Computed values

- C₁₀H₁₁N₃O₂S (Cc): r2SCAN+SOC valence-band spin splitting 1 meV, spin-splitting energy ΔE (CB) 0.00 meV
- LaAg(SO₄)₂ (P3̄m1): r2SCAN+SOC valence-band spin splitting 0.00 meV, coefficient α of the SOC-induced valence-band spin splitting 0.00 eV Å, spin-splitting energy ΔE (CB) 0.00 meV, conduction band spin splitting parameter α_c 0.00 eV Å
- strontium tungsten oxide (P2₁/c): r2SCAN+SOC valence-band spin splitting 0.00 meV, coefficient α of the SOC-induced valence-band spin splitting 0.00 eV Å, spin-splitting energy ΔE (CB) 0.00 meV, conduction band spin splitting parameter α_c 0.00 eV Å
- FeBeSi (I4mm): r2SCAN+SOC valence-band spin splitting 23 meV, spin-splitting energy ΔE (CB) 4 meV
- Rb₂Na₃InO₄ (Pnnm): r2SCAN+SOC valence-band spin splitting 0.00 meV, coefficient α of the SOC-induced valence-band spin splitting 0.00 eV Å, spin-splitting energy ΔE (CB) 0.00 meV, conduction band spin splitting parameter α_c 0.00 eV Å
- silver(I) hexafluoroarsenate (R3̄): r2SCAN+SOC valence-band spin splitting 0.00 meV, coefficient α of the SOC-induced valence-band spin splitting 0.00 eV Å, spin-splitting energy ΔE (CB) 0.00 meV, conduction band spin splitting parameter α_c 0.00 eV Å
- TlSO₂Br (Pmmn): r2SCAN+SOC valence-band spin splitting 0.00 meV, coefficient α of the SOC-induced valence-band spin splitting 0.00 eV Å, spin-splitting energy ΔE (CB) 0.00 meV, conduction band spin splitting parameter α_c 0.00 eV Å
- Tl₅SbO₅ (Cmc2₁): r2SCAN+SOC valence-band spin splitting 0.00 meV, spin-splitting energy ΔE (CB) 0.00 meV, conduction band spin splitting parameter α_c 0.14 eV Å
- FrNaTe (P4/nmm): r2SCAN+SOC valence-band spin splitting 0.00 meV, coefficient α of the SOC-induced valence-band spin splitting 0.00 eV Å, spin-splitting energy ΔE (CB) 0.00 meV, conduction band spin splitting parameter α_c 0.00 eV Å
- Ag₂ScGaS₄ (I4̄): r2SCAN+SOC valence-band spin splitting 8 meV, spin-splitting energy ΔE (CB) 0.00 meV
- strontium zirconium trioxide (P4mm): r2SCAN+SOC valence-band spin splitting 0.00 meV, spin-splitting energy ΔE (CB) 0.00 meV, conduction band spin splitting parameter α_c 0.08 eV Å
- CsK₂AlO₃ (C2/m): r2SCAN+SOC valence-band spin splitting 0.00 meV, coefficient α of the SOC-induced valence-band spin splitting 0.00 eV Å, spin-splitting energy ΔE (CB) 0.00 meV, conduction band spin splitting parameter α_c 0.00 eV Å